Simulation summary

1. triclinic Ti₃Sn₁₁O₇ (P1, No. 1): r²SCAN calculated electronic band gap 0.00 eV
2. monoclinic Ti₂Nb₄V₄O₁₁ (C2/m, No. 12): r²SCAN+U theoretical density 6.07 g/cc, ΔE vs. competing phases 90 meV/atom
3. orthorhombic HfGeTe₄ (Pmn2₁, No. 31), temperature: 300: r²SCAN+rVV10 4-phonon to total scattering rate ratio for heat-carrying modes (phonon BTE, r2SCAN, 300 K) 4.9 %, Λ50 at room temperature (phonon BTE, r2SCAN) 38.1 nm
4. hexagonal Ca₂PbO₄(101̄0) surface (P6̄2m, No. 189): r²SCAN VBM depth below vacuum 6.11 eV